When PtRh2LaB (space group P4/mmm, no. 123) is calculated with PET-OMat-S (machine-learned potential), the shear modulus (Hill average) is 51.80 GPa, the Young's modulus (Hill average) is 140.7 GPa, the elastic constant C11 is 247.3 GPa, the elastic constant C12 is 133.5 GPa, the elastic constant C13 is 110.9 GPa and the elastic constant C33 is 284.1 GPa.
When HgCd2Zn3Te6 (space group P3m1, no. 156) is calculated with PET-MAD-S 1.6 (machine-learned potential), the shear modulus (Hill average) is 18.06 GPa, the Young's modulus (Hill average) is 47.38 GPa, the elastic constant C11 is 68.17 GPa, the elastic constant C12 is 28.38 GPa, the elastic constant C13 is 26.01 GPa and the elastic constant C33 is 80.87 GPa.
When LiSc2AuO2Te2 (space group P-4m2) is calculated with MACE-MPA-0 (machine-learned potential), the shear modulus (Hill average) is 18.03 GPa, the Young's modulus (Hill average) is 49.65 GPa, the elastic constant C11 is 121.0 GPa, the elastic constant C12 is 54.76 GPa, the elastic constant C13 is 45.69 GPa and the elastic constant C33 is 85.23 GPa.
When ordered InP0.25As0.5Sb0.25 (space group P-4m2, no. 115) is calculated with PET-OMAD-S (machine-learned potential), the shear modulus (Hill average) is 23.15 GPa, the Young's modulus (Hill average) is 60.48 GPa, the elastic constant C11 is 87.32 GPa, the elastic constant C12 is 25.78 GPa, the elastic constant C13 is 42.96 GPa and the elastic constant C33 is 70.80 GPa.
We ran PET-OMat-S (machine-learned potential) on BeCaSbH (space group P3m1, no. 156) and found that its shear modulus (Hill average) is 35.59 GPa, its Young's modulus (Hill average) is 87.30 GPa, its elastic constant C11 is 116.9 GPa, its elastic constant C12 is 35.22 GPa, its elastic constant C13 is 25.18 GPa and its elastic constant C33 is 82.81 GPa.
When MgHgPb2As3P (space group P1) is calculated with PET-OMAD-S+D3(BJ) (machine-learned potential), the shear modulus (Hill average) is 17.52 GPa, the Young's modulus (Hill average) is 46.97 GPa, the Poisson's ratio (Hill average) is 0.341, the longitudinal speed of sound in a polycrystal is 3.268 km/s, the transverse speed of sound in a polycrystal is 1.607 km/s and the elastic Debye temperature is 178.2 K.
We ran DFT-PBEsol on ordered Cs0.5K0.5SbS0.5TeSe0.5 (space group P1, no. 1) and found that its shear modulus (Hill average) is 4.93 GPa, its Young's modulus (Hill average) is 12.98 GPa, its highest zone-centre vibration of the computed cell is 328.2 cm⁻¹, its energy of mixing from K2Sb2STe2Se and Cs2Sb2STe2Se in the P1 structure is -2.177 meV/atom, its Poisson's ratio (Hill average) is 0.316 and its longitudinal speed of sound in a polycrystal is 2.061 km/s.
We ran PET-OMat-S (machine-learned potential) on Pt2CuZn (space group Cmmm) and found that its shear modulus (Hill average) is 59.05 GPa, its Young's modulus (Hill average) is 159.7 GPa, its Poisson's ratio (Hill average) is 0.352, its longitudinal speed of sound in a polycrystal is 4.125 km/s, its transverse speed of sound in a polycrystal is 1.970 km/s and its elastic Debye temperature is 272.6 K.
We ran PET-OMAD-S (machine-learned potential) on ordered Hf0.5Ti0.5S2 (space group Imma, no. 74) and found that its shear modulus (Hill average) is 29.02 GPa, its Young's modulus (Hill average) is 71.87 GPa, its highest zone-centre vibration of the computed cell is 341.4 cm⁻¹, its Poisson's ratio (Hill average) is 0.238, its longitudinal speed of sound in a polycrystal is 4.179 km/s and its transverse speed of sound in a polycrystal is 2.449 km/s.
We ran PET-OMat-S (machine-learned potential) on Ag3NiMg2 (space group R-3m, no. 166) and found that its shear modulus (Hill average) is 29.11 GPa, its Young's modulus (Hill average) is 77.82 GPa, its elastic constant C11 is 127.1 GPa, its elastic constant C12 is 65.38 GPa, its elastic constant C13 is 51.71 GPa and its elastic constant C33 is 124.8 GPa.
When Zn2CdMg3Se6 (space group P1, no. 1) is calculated with DFT-PBEsol, the shear modulus (Hill average) is 18.36 GPa, the Young's modulus (Hill average) is 49.40 GPa, the highest zone-centre vibration of the computed cell is 292.8 cm⁻¹, the energy of mixing from Mg2ZnSe3 and Cd2ZnSe3 in the Cc structure is 0.068 meV/atom, the Poisson's ratio (Hill average) is 0.345 and the longitudinal speed of sound in a polycrystal is 4.228 km/s.
When W2YCsO8 (space group P-3m1, no. 164) is calculated with DFT-PBEsol, the shear modulus (Hill average) is 13.35 GPa, the Young's modulus (Hill average) is 33.57 GPa, the elastic constant C11 is 61.72 GPa, the elastic constant C12 is 28.29 GPa and the elastic constant C13 is 9.98 GPa.
We ran MACE-MPA-0 (machine-learned potential) on Mg6Ag2Pd (space group P-3m1) and found that its shear modulus (Hill average) is 18.12 GPa, its Young's modulus (Hill average) is 48.67 GPa, its elastic constant C11 is 92.74 GPa, its elastic constant C12 is 44.22 GPa, its elastic constant C13 is 21.67 GPa and its elastic constant C33 is 104.7 GPa.
We ran MACE-MPA-0 (machine-learned potential) on Sn2AlPtBa (space group Imm2, no. 44) and found that its shear modulus (Hill average) is 24.95 GPa, its Young's modulus (Hill average) is 64.99 GPa, its Poisson's ratio (Hill average) is 0.302, its longitudinal speed of sound in a polycrystal is 3.390 km/s, its transverse speed of sound in a polycrystal is 1.805 km/s and its elastic Debye temperature is 203.0 K.
When Al2NP (space group P3m1, no. 156) is calculated with DFT-PBEsol, the shear modulus (Hill average) is 55.51 GPa, the Young's modulus (Hill average) is 143.8 GPa, the elastic constant C11 is 185.8 GPa, the elastic constant C12 is 79.28 GPa, the elastic constant C13 is 70.06 GPa and the elastic constant C33 is 248.5 GPa.
When AlAuAgAsS4 (space group P1, no. 1) is calculated with MACE-MPA-0+D3(BJ) (machine-learned potential), the shear modulus (Hill average) is 13.78 GPa, the Young's modulus (Hill average) is 37.26 GPa, the highest zone-centre vibration of the computed cell is 476.2 cm⁻¹, the Poisson's ratio (Hill average) is 0.352, the longitudinal speed of sound in a polycrystal is 3.364 km/s and the transverse speed of sound in a polycrystal is 1.609 km/s.
When Mo3Ta2Nb (space group Cmm2, no. 35) is calculated with SevenNet-l3i5 (machine-learned potential), the shear modulus (Hill average) is 27.05 GPa, the Young's modulus (Hill average) is 77.95 GPa, the Poisson's ratio (Hill average) is 0.441, the longitudinal speed of sound in a polycrystal is 4.591 km/s, the transverse speed of sound in a polycrystal is 1.494 km/s and the elastic Debye temperature is 197.1 K.
When In6P3AsSb2 (space group P3m1, no. 156) is calculated with PET-OMat-S (machine-learned potential), the shear modulus (Hill average) is 22.01 GPa, the Young's modulus (Hill average) is 57.00 GPa, the elastic constant C11 is 77.96 GPa, the elastic constant C12 is 29.57 GPa, the elastic constant C13 is 28.51 GPa and the elastic constant C33 is 87.95 GPa.
We ran PET-OMAD-S (machine-learned potential) on Cu3SbS4 (space group P-43m, no. 215) and found that its shear modulus (Hill average) is 21.16 GPa, its Young's modulus (Hill average) is 58.12 GPa, its elastic constant C11 is 93.35 GPa, its elastic constant C12 is 68.17 GPa, its elastic constant C44 is 29.95 GPa and its Poisson's ratio (Hill average) is 0.373.
We ran PET-MAD-S 1.6 (machine-learned potential) on SrSnF6 (space group Fm-3m) and found that its shear modulus (Hill average) is 15.90 GPa, its Young's modulus (Hill average) is 43.30 GPa, its elastic constant C11 is 134.9 GPa, its elastic constant C12 is 10.92 GPa, its elastic constant C44 is 3.17 GPa and its Poisson's ratio (Hill average) is 0.362.
When MoWTiTa (space group F-43m, no. 216) is calculated with PET-OMat-S (machine-learned potential), the shear modulus (Hill average) is 30.05 GPa, the Young's modulus (Hill average) is 85.82 GPa, the elastic constant C11 is 265.4 GPa, the elastic constant C12 is 164.3 GPa, the elastic constant C44 is 20.93 GPa and the Poisson's ratio (Hill average) is 0.428.
When BiSrRbBr6 (space group P312, no. 149) is calculated with optPBE-vdW, the shear modulus (Hill average) is 4.22 GPa, the Young's modulus (Hill average) is 11.45 GPa, the elastic constant C11 is 23.73 GPa, the elastic constant C12 is 15.02 GPa and the elastic constant C13 is 9.71 GPa.
We ran PET-MAD-S 1.6+D3(BJ) (machine-learned potential) on PoTe3Cl4 (space group Cm, no. 8) and found that its shear modulus (Hill average) is 10.99 GPa, its Young's modulus (Hill average) is 27.42 GPa, its highest zone-centre vibration of the computed cell is 304.1 cm⁻¹ and its Poisson's ratio (Hill average) is 0.247.
When Al2Co3Cd (space group P4/mmm, no. 123) is calculated with PET-OMat-S (machine-learned potential), the shear modulus (Hill average) is 85.25 GPa, the Young's modulus (Hill average) is 214.2 GPa, the elastic constant C11 is 235.9 GPa, the elastic constant C12 is 100.4 GPa, the elastic constant C13 is 108.5 GPa and the elastic constant C33 is 211.8 GPa.
When ordered AlP0.2As0.4Sb0.4 (space group Imm2, no. 44) is calculated with PET-OMat-S (machine-learned potential), the shear modulus (Hill average) is 35.83 GPa, the Young's modulus (Hill average) is 89.90 GPa, the Poisson's ratio (Hill average) is 0.255, the Vickers hardness (empirical estimate) is 5.411 GPa, the longitudinal speed of sound in a polycrystal is 5.456 km/s and the transverse speed of sound in a polycrystal is 3.131 km/s.
When ordered BaSe0.25Te0.75 (space group Pmmm, no. 47) is calculated with MACE-MPA-0 (machine-learned potential), the shear modulus (Hill average) is 19.13 GPa, the Young's modulus (Hill average) is 47.57 GPa, the Poisson's ratio (Hill average) is 0.243, the longitudinal speed of sound in a polycrystal is 3.383 km/s, the transverse speed of sound in a polycrystal is 1.970 km/s and the elastic Debye temperature is 186.3 K.
We ran MACE-MPA-0+D3(BJ) (machine-learned potential) on Be3Zn2O5 (space group R3m) and found that its shear modulus (Hill average) is 58.59 GPa, its Young's modulus (Hill average) is 157.5 GPa, its elastic constant C11 is 261.0 GPa, its elastic constant C12 is 108.0 GPa, its elastic constant C13 is 94.83 GPa and its elastic constant C33 is 421.2 GPa.
When ordered Sn0.6Si0.4 (space group I4_1/amd, no. 141) is calculated with HISS, the shear modulus (Hill average) is 41.74 GPa, the Young's modulus (Hill average) is 103.2 GPa, the elastic constant C11 is 127.2 GPa, the elastic constant C12 is 22.50 GPa, the elastic constant C13 is 44.28 GPa and the elastic constant C33 is 109.2 GPa.
When GaB4N3P2 (space group Imm2) is calculated with GFN1-xTB (tight binding), the shear modulus (Hill average) is 48.34 GPa, the Young's modulus (Hill average) is 132.5 GPa, the Poisson's ratio (Hill average) is 0.370, the Vickers hardness (empirical estimate) is 7.300 GPa and the longitudinal speed of sound in a polycrystal is 7.946 km/s.
We ran MACE-MPA-0 (machine-learned potential) on Mn8B3C (space group P422) and found that its shear modulus (Hill average) is 159.1 GPa, its Young's modulus (Hill average) is 388.9 GPa, its elastic constant C11 is 463.3 GPa, its elastic constant C12 is 112.5 GPa, its elastic constant C13 is 139.8 GPa and its elastic constant C33 is 391.6 GPa.
We ran PET-OMAD-S (machine-learned potential) on Al3CuRh2 (space group P4/mmm, no. 123) and found that its shear modulus (Hill average) is 74.53 GPa, its Young's modulus (Hill average) is 194.1 GPa, its elastic constant C11 is 255.1 GPa, its elastic constant C12 is 108.6 GPa, its elastic constant C13 is 140.7 GPa and its elastic constant C33 is 188.7 GPa.
We ran PET-OMat-S (machine-learned potential) on ZnRhIrTa (space group I-4m2, no. 119) and found that its shear modulus (Hill average) is 86.18 GPa, its Young's modulus (Hill average) is 229.7 GPa, its elastic constant C11 is 297.8 GPa, its elastic constant C12 is 171.9 GPa, its elastic constant C13 is 205.0 GPa and its elastic constant C33 is 306.9 GPa.